Calculated properties

We ran GGA-PBEsol on Mg<sub>2</sub>Pt<sub>4</sub>B (Cmmm, No. 65) (-1% equibiaxial strain in (001)) and found that its N(E) within ~0.2 eV of E<sub>F</sub> is 0.297 states/eV per atom, its energy difference ΔE with respect to the unstrained lattice is 3.520 meV atom⁻¹ and its mean in-plane normal stress in the tension-positive convention is -3.921 GPa.
When cadmium hexafluorozirconate (Cmme, No. 67) is calculated with r²SCAN, the mean atomic volume is 12.6 Å3/atom.
When TiWO<sub>5</sub> (Pmc2<sub>1</sub>, No. 26) is calculated with GGA-PBEsol, the CBM effective mass is 0.98 m₀.
When Ga2TeSe4 (C2/m) is calculated with SCAN (remark: doubtful: it includes the strain energy of another functional's geometry), the enthalpy of formation is -0.46 eV atom⁻¹.